Simulation summary

pristine (-111) facet of m-HfO2, C atom (in C3H5O2; bonded to 2 H and 2 C) of reacted EtCOOH (split into C3H5O2 (on Hf) and H (on O)), coverage 0.76 per nm²; r2SCAN ΔSCF on r2SCAN+rVV10 geometries (remark: its lab check passed, but had no case like this; other products may be lower); binding energy Eb of the carbon 1s level with respect to the vacuum level of the surface without adsorbates (calibrated to one measured line): 290.49 eV
α-cristobalite SiO2(101) surface with 4.9 single silanol groups per nm², C atom (in C4H13N2OV; bonded to 3 H and N; one of 4 alike) of the adsorbed product of the step O-V(NMe2)3* + H2O → O-V(NMe2)2(OH)* + HNMe2 (earlier: V(NMe2)4 binds at O-H and loses NMe2 as HNMe2), coverage 0.61 per nm²; r2SCAN ΔSCF on r2SCAN+rVV10 geometries (remark: its lab check passed, but had no case like this; the product may have lower forms); binding energy Eb of the carbon 1s level with respect to the vacuum level of the surface without adsorbates (calibrated to one measured line): 291.25 eV